Computed values

IrCo2Si6 [Immm]
functional: GGA-PBE
calculated density: 6.446 g/cm³
average distance from each atom to its closest neighbor: 2.340 Å
a: 3.830 Å
b: 5.612 Å
cell parameter along the c axis: 11.47 Å
average distance from the Ir site to its 8 nearest neighbors: 2.468 Å

D023 HfAl3, +0.75% biaxial strain parallel to (100)
functional: vdW-DF-cx
mean density of states in a window of roughly ±0.2 eV centred on E_F: 0.285 states/eV per atom

WMoO6 [Pmc21], +1.5% biaxial strain in the (001) plane, other dimensions held
functional: rev-vdW-DF2
electron effective mass m*: 0.98 m_e

Sr2ZrPbO6 [P4/mmm]
functional: GGA-PBE
electron effective mass m*: 0.32 m_e